ruthenium(III) iodide (RuI₃), ultrathin sheet
functional: mBEEF
largest spin moment on one atom: 0.641 μB

Li3H3N2 (Pm), S substituting for N (4-fold site), 1 in 8
functional: mBJ
largest spin moment on one atom: 0.046 μB

NiV2O6 (Amm2)
functional: PBEsol+U
largest spin moment on one atom: 1.711 μB

triuranium octoxide (U₃O₈) (P6̄2m)
functional: PBEsol+U+SOC
remark: doubtful: the moment doesn't fit the electron count, so bands are partly filled on this k-mesh
largest spin moment on one atom: 0.414 μB
largest orbital moment on one atom, in size: 1.252 μB

K₂CoF₆ (Fm3̄m)
functional: hybrid DFT (HSE06)
remark: doubtful: the run may have ended in a false, metastable or unconverged electronic or spin state
largest spin moment on one atom: 1.006 μB

Rb₄NiO₄ (C2/m), (010) face, 12.7 Å slab
functional: DFT (r2SCAN)
largest spin moment on one atom: 0.923 μB

ScNiNO (Pmmm)
functional: hybrid DFT (HSE06)
largest spin moment on one atom: 1.646 μB

CoGeO3 (C2/c), (001) surface, 4.9 Å film
functional: DFT (r2SCAN)
largest spin moment on one atom: 2.548 μB

TlCrC₂O₆ (R3̄)
functional: AM05
largest spin moment on one atom: 2.855 μB

MgMoF₅ (C2/c)
functional: DFT-LDA
remark: not the ground state
largest spin moment on one atom: 1.877 μB

α-TeVO₄ (P2₁/c), (001) face, 18.1 Å slab
functional: r2SCAN+rVV10
largest spin moment on one atom: 0.846 μB

MnS2 (R-3m)
functional: hybrid DFT (HSE06)
largest spin moment on one atom: 3.368 μB
experiment: MnS2 (pyrite, Pa-3): ordered moment 5 μB (for Mn)